rock-salt niobium carbide (space group Fm3̄m); DFT-PBE; formation energy from the elements -0.59 eV atom⁻¹ [experimental value: formation enthalpy -134.9 kJ/mol (298 K)]
monoclinic YSc₂N₃ (space group C2/m); PET-OMat-S (machine-learned potential); formation energy from the elements -1.86 eV atom⁻¹
hexagonal Ga₂SbCl (space group P6̄m2); DFT (LDA); formation energy from the elements -0.23 eV atom⁻¹
trigonal GeHfCSn (space group P3m1); DFT (LDA) (remark: doubtful: it includes the strain energy of another functional's geometry); formation energy from the elements 0.44 eV atom⁻¹
Pb2HfNbO6 (space group P4/mmm); DFT-PBE (remark: doubtful: it includes the strain energy of another functional's geometry); formation energy from the elements -2.23 eV atom⁻¹
rhombohedral Fe₂NF (space group R3m); DFT-PBEsol (remark: doubtful); formation energy from the elements -0.58 eV atom⁻¹
tetragonal BaTaAsO₂ (space group P4/mmm); DFT-PBEsol; formation energy from the elements -1.90 eV atom⁻¹
trigonal ordered Hg₀.₅Zn₀.₅Te (space group P3m1); DFT (LDA); formation energy from the elements -0.26 eV atom⁻¹